The potassium-carbon pair (K(i)–C(O)) in low quartz (silica) (charge +1, spin 1, about C1 symmetry, nucleus: Si with 4 O at 1.61 to 1.62 Å, 4.32 Å from the atom with the most spin) was studied in PBEsol on HSE06 geometries, where its net spin within the atom's Voronoi cell equals 0.003 electrons.
The tungsten-carbon pair (WHf–CO) in HZO (HfZrO4) (space group Pc) (polar orthorhombic phase, Hf and Zr in alternate (001) planes, charge +1, spin 1/2, on the O site with 2 Hf and 1 Zr at a mean 2.11 Å, about C1 symmetry, nucleus: C with 1 W at 1.85 Å, 1 Hf at 2.36 Å and 1 Zr at 2.36 Å, part of the defect and with the most spin) was studied in r2SCAN on HSE06 geometries (remark: this charge is never the stable one), where its net spin within the atom's Voronoi cell equals 0.531 electrons.
A titanium interstitial (Ti(i)) in germanium (Ge) (at the measured lattice, charge +1, spin 3/2, about Td symmetry, nucleus: Ge with 4 Ge at 2.43 to 2.52 Å and 1 Ti at 2.57 Å, 2.57 Å from the atom with the most spin, mean of 4 alike) was studied in HSE06, where its net spin within the atom's Voronoi cell equals 0.040 electrons, its PAW-sphere s spin population of the atom equals -0.005 electrons, its N_p↑ − N_p↓ in the atom's PAW sphere equals -0.012 electrons and its N_d↑ − N_d↓ in the atom's PAW sphere equals 0.016 electrons.
Pd on Si's site in zinc-blende SiGe (space group F-43m) (an ordered alloy, charge -1, spin 1/2, about C1 symmetry, nucleus: Si with 4 Ge at 2.40 to 2.41 Å, 3.99 Å from the atom with the most spin, mean of 2 alike) was studied in DD-PBE0 on HSE06 geometries (remark: not the lowest state that a search found; the ground state is unsure; sensitive to the k-mesh), where its net spin within the atom's Voronoi cell equals 0.030 electrons.
Within r2SCAN on HSE06 geometries, the lithium-yttrium pair (Li(i)–Y(Hf)) in baddeleyite-type hafnium oxide (charge -1, spin 1/2, about C1 symmetry, nucleus: Y with 7 O at 2.16 to 2.33 Å, part of the defect, 3.51 Å from the atom with the most spin) (remark: this charge is never the stable one) is found to have a net spin within the atom's Voronoi cell of 0.000 electrons.
Within r2SCAN on HSE06 geometries, the zirconium-gallium pair (ZrAl–GaAl) in aluminum nitride (AlN) (charge 0, spin 1/2, about Cs symmetry, nucleus: Al with 4 N at 1.85 to 1.90 Å, 3.21 Å from the atom with the most spin, mean of 2 alike) is found to have a net spin within the atom's Voronoi cell of 0.007 electrons.
Mercury at a substitutional site (HgC) in diamond (carbon) (charge +1, spin 3/2, about Td symmetry, nucleus: Hg with 4 C at 1.94 Å, part of the defect, 1.94 Å from the atom with the most spin) was studied in DD-PBE0 on HSE06 geometries, where its net spin within the atom's Voronoi cell equals 0.384 electrons.
Ge on Y's site next to interstitial H in cubic Y2O3 (space group Ia-3) (charge +1, spin 1/2, on the Y site with 6 O at a mean 2.28 Å, about C1 symmetry, nucleus: Y with 6 O at 2.22 to 2.33 Å, 3.71 Å from the atom with the most spin) was studied in DD-PBE0 on HSE06 geometries (remark: this charge is never the stable one), where its net spin within the atom's Voronoi cell equals 0.007 electrons.